Calculated properties

Calculations on substitutional iron on the iridium site in IrLaCa2Sr (P2/m) (1 in 6) with BEEF-vdW yield a density of states within about 0.4 eV of the Fermi level of 0.837 states/eV per atom, a spin polarisation near the Fermi level of -6.91 % and a largest spin moment on one atom of 2.390 μB.

With HSE06, we obtain for Al6Rh5Ir (C2/m) a density of states within about 0.4 eV of the Fermi level of 0.214 states/eV per atom.

Calculations on substitutional cobalt on the copper site in SnZnCu2Se2Te2 (Fmm2) (1 in 8) with r²SCAN yield a density of states within about 0.4 eV of the Fermi level of 0.133 states/eV per atom, a spin polarisation near the Fermi level of -15.57 %, a net spin moment of the cell of 2.128 μB and a largest spin moment on one atom of 1.949 μB.

Calculations on Lu substituting for Ti (15-fold site) in Ti5Ge3 (P63/mcm) (1 in 20) with SOGGA yield a density of states within about 0.4 eV of the Fermi level of 0.746 states/eV per atom.

With r²SCAN+D3(BJ)-ATM+SOC, we obtain for In3AgAuPdY3 (P3) a density of states within about 0.4 eV of the Fermi level of 0.422 states/eV per atom.

With rev-vdW-DF2, we obtain for Sb substituting for Al in B2 RuAl (Pm-3m) (12.5% Sb) (remark: doubtful) a density of states within about 0.4 eV of the Fermi level of 0.599 states/eV per atom.

With r²SCAN, we obtain for the neutral calcium self-interstitial in RhPdCaGe2 (I-4m2) (25-atom cell) a density of states within about 0.4 eV of the Fermi level of 0.421 states/eV per atom.

Calculations on neutral platinum on the palladium site in Pd2Pt5Sc (I4/mmm) (32-atom cell) with HISS yield a density of states within about 0.4 eV of the Fermi level of 0.616 states/eV per atom.

With r²SCAN, we obtain for substitutional yttrium on the radium site in PtSrRa2O6 (Fm-3m) (1 in 8) a density of states within about 0.4 eV of the Fermi level of 0.632 states/eV per atom.

With MS-B86bl, we obtain for a neutral selenium vacancy (site 1 of 3) in W2NbS3Se3 (P3m1) (36-atom cell) a density of states within about 0.4 eV of the Fermi level of 0.142 states/eV per atom.

Calculations on Mn4OsSi (P2/m) with HSEsol yield a density of states within about 0.4 eV of the Fermi level of 0.569 states/eV per atom, a spin polarisation near the Fermi level of -30.76 % and a largest spin moment on one atom of 3.783 μB.

With r²SCAN-L, we obtain for VSmO4 (I4_1/a) a density of states within about 0.4 eV of the Fermi level of 0.505 states/eV per atom, a spin polarisation near the Fermi level of 99.98 % and a largest spin moment on one atom of 4.883 μB.

Calculations on D03 Mn3Si with PBEsol+SOC (remark: doubtful) yield a density of states within about 0.4 eV of the Fermi level of 0.966 states/eV per atom, a largest spin moment on one atom of 2.233 μB and a largest orbital moment on one atom, in size of 0.015 μB. In experiments on Mn3Si (Fm-3m), the ordered moment is 0.19 μB (DO3, for Mn, A,C site).

With HSE06, we obtain for substitutional chromium on the vanadium site in V2BaP2 (I4/mmm) (1 in 10) a density of states within about 0.4 eV of the Fermi level of 0.448 states/eV per atom.

Calculations on WV3Ta2 (R-3m) with r²SCAN+D3(BJ)-ATM yield a density of states within about 0.4 eV of the Fermi level of 0.683 states/eV per atom.

With v2-sregTM, we obtain for Si substituting for Ga (site 1 of 3) in La2Pd3InGa4 (C222) (1 in 12) a density of states within about 0.4 eV of the Fermi level of 0.550 states/eV per atom.